We ran PBEsol on Li4 Mg1 [C2/m, No. 12] (biaxially strained by +3% in the (001) plane, cell otherwise fixed) and found that its density of states within about 0.2 eV of the Fermi level is 0.509 states/eV per atom, its energy relative to the unstrained cell is 3.659 meV/atom and its mean in-plane stress, positive in tension is 1.147 GPa.